DFT results

We ran PBEsol on HSE06 geometries on the V_P-Mg_Ga complex in GaP (charge -3, spin 1/2, about Cs symmetry, nucleus: P with 4 Ga at 2.35 to 2.45 Å, 2.45 Å from the atom with the most spin, mean of 2 alike) and found that its net spin on the atom (in its Voronoi cell) is 0.018 electrons.

We ran PBEsol on HSE06 geometries on Se on Si's site next to Te on Si's site in diamond cubic Si (Fd-3m) (charge +1, spin 1/2, about C3v symmetry, nucleus: Si with 4 Si at 2.34 to 2.36 Å, 5.79 Å from the atom with the most spin, mean of 3 alike) (remark: probably depends on the cell's size; sensitive to the k-mesh) and found that its net spin on the atom (in its Voronoi cell) is 0.005 electrons.

When the F_i-Cl_C complex in 4H-SiC (No. 186) (4H polytype, charge -1, spin 1/2, on the hexagonal site of C, about C1 symmetry, nucleus: C with 4 Si at 1.84 to 1.89 Å, 1.84 Å from the atom with the most spin) is calculated with r2SCAN on HSE06 geometries, the net spin on the atom (in its Voronoi cell) is 0.028 electrons.

We ran HSE06 hybrid DFT on Mn on Ga's site next to a vacancy of N in wurtzite GaN (P63mc) (charge +1, spin 2, about Cs symmetry, nucleus: Mn with 3 N at 1.92 to 1.93 Å, part of the defect and with the most spin) and found that its net spin on the atom (in its Voronoi cell) is 3.880 electrons, its net s spin on the atom (in its PAW sphere) is 0.041 electrons, its net p spin on the atom (in its PAW sphere) is 0.042 electrons and its net d spin on the atom (in its PAW sphere) is 3.669 electrons.

We ran r2SCAN on HSE06 geometries on a Si_Y center in cubic Y2O3 (charge 0, spin 1/2, on the Y site with 6 O at a mean 2.28 Å, about C1 symmetry, nucleus: Si with 4 O at 1.66 to 1.69 Å, part of the defect, 3.77 Å from the atom with the most spin) (remark: this charge is never the stable one) and found that its net spin on the atom (in its Voronoi cell) is 0.006 electrons.

We ran HSE06 hybrid DFT on the N_O-Mg_Hf complex in polar orthorhombic HfO2 (No. 29) (charge +2, spin 1/2, on the O site with 3 Hf at a mean 2.10 Å, about C1 symmetry, nucleus: Hf with 7 O at 2.08 to 2.28 Å, 3.02 Å from the atom with the most spin) (remark: the electron may be partly the host's own) and found that its net spin on the atom (in its Voronoi cell) is 0.010 electrons, its net s spin on the atom (in its PAW sphere) is 0.001 electrons, its net p spin on the atom (in its PAW sphere) is 0.002 electrons and its net d spin on the atom (in its PAW sphere) is 0.007 electrons.

We ran HSE06 hybrid DFT on Co on Ge's site in diamond-cubic Ge (Fd-3m) (at the measured lattice, charge -1, spin 1, about C3v symmetry, nucleus: Ge with 1 Co at 2.36 Å and 3 Ge at 2.43 to 2.47 Å, 2.36 Å from the atom with the most spin, mean of 3 alike) (remark: sensitive to the k-mesh) and found that its net spin on the atom (in its Voronoi cell) is -0.004 electrons, its net s spin on the atom (in its PAW sphere) is 0.004 electrons, its net p spin on the atom (in its PAW sphere) is -0.027 electrons and its net d spin on the atom (in its PAW sphere) is 0.002 electrons.

When the F_O-Ca_Al complex in corundum (Al2O3) (charge +2, spin 1, about C1 symmetry, nucleus: Ca with 1 F at 2.10 Å and 5 O at 2.14 to 2.28 Å, part of the defect, 4.06 Å from the atom with the most spin) is calculated with HSE06 hybrid DFT, the net spin on the atom (in its Voronoi cell) is 0.027 electrons, the net s spin on the atom (in its PAW sphere) is 0.007 electrons, the net p spin on the atom (in its PAW sphere) is 0.011 electrons and the net d spin on the atom (in its PAW sphere) is 0.014 electrons.

We ran DD-PBE0 on HSE06 geometries on a Cr_Si center in sinoite (Si2N2O) (charge 0, spin 1, about C1 symmetry, nucleus: Si with 1 O at 1.62 Å and 3 N at 1.71 to 1.73 Å, 2.98 Å from the atom with the most spin, mean of 3 alike) and found that its net spin on the atom (in its Voronoi cell) is 0.007 electrons.

We ran PBEsol on HSE06 geometries on the Mo_In-Ga_In complex in bixbyite In2O3 (No. 206) (charge +2, spin 1/2, on the In site with 6 O at a mean 2.19 Å and the In site with 6 O at a mean 2.19 Å, about C1 symmetry, nucleus: Mo with 6 O at 1.82 to 2.21 Å, part of the defect and with the most spin) and found that its net spin on the atom (in its Voronoi cell) is 0.622 electrons.

We ran r2SCAN on HSE06 geometries on a Ta_Hf center in HfZrO4 (No. 7) (polar orthorhombic phase, Hf and Zr in alternate (001) planes, charge -1, spin 1, about C1 symmetry, nucleus: Hf with 7 O at 2.05 to 2.22 Å, 3.48 Å from the atom with the most spin) and found that its net spin on the atom (in its Voronoi cell) is 0.012 electrons.

We ran HSE06 hybrid DFT on the Te_As-As_Ga complex in GaAs (charge 0, spin 1/2, about C3v symmetry, nucleus: Ga with 4 As at 2.45 to 2.46 Å, 3.18 Å from the atom with the most spin, mean of 3 alike) and found that its net spin on the atom (in its Voronoi cell) is 0.010 electrons, its net s spin on the atom (in its PAW sphere) is -0.001 electrons, its net p spin on the atom (in its PAW sphere) is -0.004 electrons and its net d spin on the atom (in its PAW sphere) is 0.007 electrons.

We ran r2SCAN on HSE06 geometries on a Cr_Al center in AlN (charge -1, spin 2, about C3v symmetry, nucleus: Cr with 4 N at 2.03 to 2.07 Å, part of the defect and with the most spin) and found that its net spin on the atom (in its Voronoi cell) is 3.515 electrons.

We ran PBEsol on HSE06 geometries on the Zr_Si-F_O complex in α-quartz SiO2 (charge 0, spin 1/2, about C1 symmetry, nucleus: F with 1 Si at 1.69 Å and 1 Zr at 2.24 Å, part of the defect, 2.24 Å from the atom with the most spin) (remark: this charge is never the stable one) and found that its net spin on the atom (in its Voronoi cell) is 0.106 electrons.

We ran DD-PBE0 on HSE06 geometries on the O_i-Y_La complex in A-type La2O3 (charge -1, spin 1/2, about Cs symmetry, nucleus: La with 7 O at 2.35 to 2.73 Å, 3.93 Å from the atom with the most spin) (remark: this charge is never the stable one) and found that its net spin on the atom (in its Voronoi cell) is 0.009 electrons.

When the Al_Si-Al_Si complex in beta-Si3N4 (No. 176) (charge -1, spin 1/2, about Cs symmetry, nucleus: Si with 4 N at 1.74 Å, 3.33 Å from the atom with the most spin, mean of 2 alike) is calculated with r2SCAN on HSE06 geometries, the net spin on the atom (in its Voronoi cell) is 0.000 electrons.